Computed values

| compound | symmetry | case | functional | volume per atom [Å3/atom] |
|---|---|---|---|---|
| Al6TiZr | P4/nmm | superlattice with 2/2 periodicity | EAM (force field) | 17.7 |
| AuMgPtTa | P4mm | superlattice with 3/3 periodicity | DFT-PBEsol | 16.4 |
| PtZn3 | I4/mmm | - | PET-OMat-S (machine-learned potential) | 14.5 |
| MnTiW2 | P4/nmm | - | MACE-MPA-0 (machine-learned potential) | 14.9 |
| AsB2P | P-4m2 | superlattice with 1/1 periodicity | DFT (LDA) | 12.3 |
| AsAuSr | P6_3/mmc | - | DFT (r2SCAN) | 24.8 |
| AgCu | R-3m | - | PET-OMat-S (machine-learned potential) | 15.0 |
| CuHf2Pd | P2_1/m | superlattice with 2/2 periodicity | DFT-PBEsol | 17.0 |